Computed values

When a sheet of Sc4Se3Te3 is calculated with r2SCAN meta-GGA, the hole effective mass (harmonic mean over directions) is 0.262 m_0.
We ran GLLB-SC on Mg3F2Br4 (I4/mmm) (+1.2% biaxial strain in the (001) plane) and found that its hole effective mass (harmonic mean over directions) is 1.477 m_0.